First-principles data

As₂In₃P (space group No. 119) by SevenNet-0+D3(BJ) (machine-learned potential) → lowest zone-center optical phonon frequency (negative if imaginary) 51.57 cm-1
K2GeI4 (space group I4/mmm) by PBEsol → lowest zone-center optical phonon frequency (negative if imaginary) -25.31 cm-1
MoNb₂O₈ (space group No. 35) by CHGNet 0.3.0 (machine-learned potential) → lowest zone-center optical phonon frequency (negative if imaginary) -116.0 cm-1
LuO₃Y (space group No. 167) by PBEsol → lowest zone-center optical phonon frequency (negative if imaginary) -199.6 cm-1